First-principles data

According to DFT-PBE, rhombohedral Y-Ta-Mo-W compound YTaMo3W (space group R3m) has a N(E) within ~0.4 eV of EF of 0.592 states/eV per atom and a mixing enthalpy with respect to F-43m YTaW4 and F-43m YTaMo4 of 2.728 meV per atom.
At the DFT-PBEsol level, the monoclinic Mn-Fe compound MnFe6 (001) surface (space group C2/m) (21.6 Å film) (remark: doubtful) shows an average nearest-neighbor distance ⟨dNN⟩ of 2.381 Å, a film thickness measured between the outermost atomic centers of 20.39 Å and a separation of the closest pair of atoms of 2.309 Å.
At the PBE+D3 level, CdI2-type tin(IV) selenide shows a conduction-band effective mass of 0.28 m₀. Experiment gives it an electron mass of 0.4 m_e (trigonal).
According to DFT-PBE, orthorhombic Ti2Nb3CN4 (space group Immm) has a N(E) within ~0.2 eV of EF of 0.420 states/eV per atom.
According to SevenNet-l3i5 (machine-learned potential), trigonal Zn3Si2GeP6 (space group P31m) has a bulk elastic modulus of 60 GPa.
According to BLYP, the (111) surface of NaTl-type LiCd (space group Fd-3m) (15.3 Å film) has a N(E) within ~0.2 eV of EF of 0.471 states/eV per atom.
According to DFT-PBEsol, the orthorhombic Ag-Au compound AgAu2 (010) surface (space group Immm) (10.2 Å film) has a surface energy per unit area of 1.16 J m⁻².
At the optB88-vdW level, cubic Ni-Cu compound NiCu (space group Pm-3m) shows a ⟨vF⟩ of 2.104 10⁵ m/s and a maximum site-projected spin moment of 0.153 μB.
At the RPBE level, the (10-10) surface of trigonal ZrTi2C3 (zirconium titanium carbide) (space group P-3m1) (11.0 Å film) shows a N(E) within ~0.2 eV of EF of 0.493 states/eV per atom.
At the vdW-DF-cx level, Bi at the Si position (site 2 of 2) in monoclinic La2Si2O7 (lanthanum disilicate) (space group P21/m) (25% Bi) shows a net spin magnetic moment per cell of 1 μB and a maximum site-projected spin moment of 0.273 μB.
At the DFT-PBE level, the tetragonal Ti4CN3 (110) surface (space group P4/mmm) (6.4 Å film) shows a work function of 3.13 eV.
At the PET-OMat-S+D3(BJ) (machine-learned potential) level, InGaSe2 (space group P-3m1) shows a mean atomic volume of 27.0 Å3/atom.
At the HSE06@PBE level, monoclinic SnGeSiN4 (space group P21/m) shows a calculated band gap of 3.29 eV.
According to DFT-PBEsol, Sb substituting for Bi in ZrCoBi (space group F-43m) (1 in 8) has an a-axis lattice constant of 6.126 Å, a mean dopant–neighbour distance over the 4 closest atoms of 2.611 Å and a relative variation of the volume per atom of -0.681 %.
At the HSE06@PBE level, the (110) surface of orthorhombic Ga2AlSb3 (gallium aluminum antimonide) (space group C2221) (17.4 Å film) shows a CBM depth below vacuum of 3.92 eV.
At the revPBE level, Br substituting for Se in a sheet of Sb2SeTe2 (under +0.75% of biaxial strain in its plane, 25% Br) (remark: doubtful: the moment doesn't fit the electron count, so bands are partly filled on this k-mesh) shows a net spin magnetic moment per cell of 0.675 μB and a maximum site-projected spin moment of 0.033 μB.
At the HSE06@PBE level, the (10-10) surface of cadmoselite (cadmium selenide) (3.7 Å film) shows a calculated band gap of 2.53 eV. Experiment gives bulk CdSe (P63mc) a band gap of 1.8 eV (0 K).
At the PET-OMat-S (machine-learned potential) level, orthorhombic ordered TiGa0.5Al0.5 (space group Pmmm) (remark: without LO-TO splitting) shows an ω_max(Γ) of 305 cm-1.
According to DFT (r2SCAN), monoclinic Cd2Zn4S3Te2Se (space group Cm) has a mean atomic volume of 24.9 Å3/atom.
According to DFT-PBEsol, the corundum-type gallium(III) oxide (0001) surface (9.0 Å film) has an ionization potential of 6.97 eV.
According to DFT (r2SCAN), In at the Al position (site 1 of 4) in monoclinic Mo-Al compound Mo3Al8 (space group C2/m) (1 in 24) has a substitutional energy of 1.24 eV.
At the DFT (r2SCAN) level, a nanosheet of monoclinic MoVS3Te (space group Pm) (1 layer) shows a N(E) within ~0.2 eV of EF of 0.348 states/eV per atom, a spin polarization around the Fermi energy of -46.28 % and a maximum site-projected spin moment of 0.836 μB.
At the DFT (LDA) level, the tetragonal Ag-Cu compound AgCu (001) surface (space group P4/nmm) (14.3 Å film) shows a work function of 4.80 eV.
At the DFT (r2SCAN) level, the alpha-germanium (001) surface (8.6 Å film, hydrogen-capped) shows a calculated band gap of 1.61 eV.